Simulation summary

crystal	space group	theory	remark	enthalpy of formation [eV per atom]	experimental value
Y2Ni2Te	P-6m2	PBEsol	-	-0.8	-
Na2CsP	R3m	r2SCAN	-	-0.4	-
SnNiO2	P63/mmc	HSE06	not the ground state	-1.0	-
Ruddlesden-Popper Fe2Sr3O6	-	HSE06	not the ground state	-2.4	formation enthalpy -684.6 kcal/mol, or -2.699 eV/atom (298 K)
Ba2SeH2	P-3m1	mBEEF	-	-1.3	-
AuLaCa2Ba	P4/mmm	r2SCAN	-	-0.3	-
cadmium cyanamide	R-3m	optB88-vdW	doubtful: it includes the strain energy of another functional's geometry	-0.1	-
In2B3As2Sb3	R3m	r2SCAN	-	0.2	-
Ag2HgGeTe4	I-42m	LAK	doubtful: it includes the strain energy of another functional's geometry	-0.1	-
In3Sb2	P-3m1	rev-vdW-DF2	doubtful: it includes the strain energy of another functional's geometry	0.0	-
Cd4SSe2Te	R3m	HSE06	doubtful: it includes the strain energy of another functional's geometry	-0.5	-
GaFe2MoN	P4/mmm	mBEEF	-	-0.2	-
Ga2PbCaO5	Cm	MACE-MPA-0+D3(BJ) (machine-learned potential)	-	-2.1	-
Ga7P2N3Sb2	R3m	LDA	doubtful: it includes the strain energy of another functional's geometry	-0.1	-
InB2N2P	P3m1	LDA	-	0.0	-
Zr2ZnIn	Cmmm	revTPSS	-	-0.3	-
CdHg2Zn2Se5	I-4m2	PET-OMAD-S (machine-learned potential)	-	-0.4	-
Sn2CGe	I-42d	PBEsol	-	0.5	-
MgAgScTe3	Cm	SCAN	doubtful: it includes the strain energy of another functional's geometry	-0.8	-
AlGa3InSb5	R3m	rev-vdW-DF2	doubtful: it includes the strain energy of another functional's geometry	-0.1	-
Li3Lu3Zn2Ag	P-62m	r2SCAN	-	-0.2	-
V6InSb	Pm-3	r²SCAN+SOC	-	-0.1	-
CaAgCdSi2	I-4m2	r2SCAN	-	-0.3	-
MoAl2Cu	P4/mmm	PET-OMat-S (machine-learned potential)	-	-0.1	-